First-principles data

Q: What does WC give for an O-for-F substitution (O(F)) (site 3 of 3) in BaSn₂F₅I in Pmma, no. 51 (1 in 20) (remark: doubtful: it includes the strain energy of another functional's geometry)?
A: The substitution energy is 3.34 eV.

Task: estimate the PBEsol result for a Pd-for-Pt substitution (Pd(Pt)) (site 1 of 3) in Ba₂Pt₄Ga₃Sb in C222, no. 21 (1 in 12).
Answer: substitution energy 0.09 eV

Q: What does optB88-vdW give for a Cl-for-Se substitution (Cl(Se)) (site 1 of 5) in Hf₄TaSe₁₀ in P3̄m1, no. 164 (1 in 40) (remark: doubtful: it includes the strain energy of another functional's geometry)?
A: The substitution energy is -0.56 eV.

Task: estimate the r2SCAN+rVV10 result for a Zn-for-Al substitution (Zn(Al)) in Ni₅Al₂Ge in C2/m, no. 12 (1 in 8) (remark: doubtful: it includes the strain energy of another functional's geometry).
Answer: substitution energy 0.63 eV

Q: What does SCAN+rVV10 give for an Au-for-Ir substitution (Au(Ir)) (4-fold site) in La₃Ir₄P₄ in Immm, no. 71 (1 in 12) (remark: doubtful: it includes the strain energy of another functional's geometry)?
A: The substitution energy is 1.46 eV.

Task: estimate the r2SCAN+D3(BJ) result for Cd substituting for Hg in Ag2HgGeTe4 in I-4 (1 in 4).
Answer: substitution energy -0.66 eV

Task: estimate the HSE06 result for a Fe-for-Cu substitution (Fe(Cu)) in L12 Au₃Cu (1 in 8).
Answer: substitution energy 0.65 eV

Task: estimate the r2SCAN result for Cu substituting for Zn (next to 4 Al and 8 Zn) in Zn3Al in P4/mmm (1 in 24) (remark: doubtful).
Answer: substitution energy -0.29 eV

Task: estimate the PBEsol result for substitutional Ti (Ti(Au)) in body-centered cubic gold (1 in 32) (remark: doubtful).
Answer: substitution energy -1.13 eV

Q: What does LDA give for Cd substituting for Ge (next to 6 Pd and 3 Ti) in TiPdGe in P-62m (1 in 9) (remark: doubtful: it includes the strain energy of another functional's geometry)?
A: The substitution energy is 1.93 eV.

Task: estimate the HSE06 result for a Li-for-Mg substitution (Li(Mg)) in Sr₂MgIr₄Ge₃ in P4̄m2, no. 115 (1 in 4).
Answer: substitution energy 0.31 eV

Q: What does LDA give for a Mn-for-Al substitution (Mn(Al)) in gamma′-trinickel aluminide in Pm3̄m, no. 221 (1 in 8) (remark: doubtful: it includes the strain energy of another functional's geometry)?
A: The substitution energy is 1.98 eV.